Computed values

At the r2SCAN level, an O atom (bonded to 2 Ga and 1 Zn; 3.13 Å from the defect) at an O vacancy (charge 0; the missing O was bonded to 2 Ga and 1 Zn; nearest metals Ga at 1.7 Å, Zn at 1.7 Å, Ga at 2.4 Å, Ga at 3.2 Å and Ga at 3.5 Å) in amorphous gallium zinc oxide with an atomic Ga:Zn ratio of 2:1 (remark: such values missed their lab check; a learned potential made the glass) shows a ¹⁷O QCC (C_Q) of 5.09 MHz and a quadrupolar asymmetry parameter η_Q of 0.78.